Calculated properties

r2SCAN on r2SCAN+rVV10 geometries run on bare AlN(10-10), N atom (in C9H17HfN2; bonded to 2 C and Hf, and to Al of the surface; one of 2 alike) of reacted HfCp(NMe2)3 (split into C9H17HfN2 (on Al and N) and C2H6N (on Al)), coverage 0.59 per nm² (remark: other products may be lower) finished: ground-state Bader charge of N = -1.44 e, atoms-in-molecules (AIM) charge on N with the core vacancy present and its charge counted = -1.28 e, Bader electrons gained by the adsorbate upon core-hole creation (overestimates the charge transfer) = 0.22, max–min spread in initial-state N 1s chemical shifts among like atoms = 0.05 eV
DFT-r2SCAN run on β-Si3N4, nearest-neighbor Hf_{Si}–Vac_{N} pair, -3 charge state, on the nitrogen site with 3 silicon neighbors between 1.73 and 1.74 Å (remark: the vacancy's electrons may be shared out unevenly) finished: mean QTAIM charge q(N) of 2 atoms 3.3 Å from the centre of the defect = -2.32 e, mean QTAIM charge q(N) of 2 atoms 3.4 Å from the centre of the defect = -2.31 e, QTAIM charge of a single Si atom 3.7 Å away from the defect centre = 3.08 e